First-principles data

[DD-r2SCAN] monoclinic HfO2 in P21/c, N on O's site next to Ta on Hf's site, on the O site with 4 Hf neighbours at a mean 2.20 Å, net spin 1 μB at charge -1 and 2 μB at charge -2 (remark: the pair isn't bound at some charges; such values missed their lab check): vertical photoionization energy (electron release from charge -2) = 1.45 eV
[HISS] HfZrO4 in Pc, Rh on Hf's site, net spin 1 μB at charge -4 and 0 μB at charge -5, in a metastable form at charge -5 (remark: it has rearranged away from the named sites; one charge is never the lowest (negative U); such values missed their lab check): vertical photoionization energy (electron release from charge -5) = 1.68 eV
[HISS] hexagonal lanthanum oxide, germanium dopant on a lanthanum site, net spin moment: 0 μB for charge -1, 1 μB for charge -2 (remark: one charge is never the lowest (negative U); such values missed their lab check): vertical photoionization energy (electron release from charge -2) = 2.58 eV
[HISS] anatase TiO2 in I41/amd, Cu on Ti's site, net spin 3 μB at charge 0 and 2 μB at charge -1 (remark: the same atoms are lower as another defect; the host also self-traps holes; such values missed their lab check): vertical photoionization energy (hole release from charge 0) = 2.51 eV